DFT results

Q: What does r2SCAN meta-GGA give for the Ti<sub>5</sub>Si(100) surface (space group Cmmm, no. 65) (3.9 Å film)?
A: The DOS within ~0.2 eV of E<sub>F</sub> is 1.383 states/eV per atom.